DFT results

Task: estimate the DFT (r2SCAN) result for LuThPt2 (P-1).
Answer: cell volume per atom 22.7 Å3/atom

Task: estimate the DFT (r2SCAN) result for triclinic Li10CuO4(O2)2 (P1, No. 1).
Answer: cell volume per atom 8.7 Å3/atom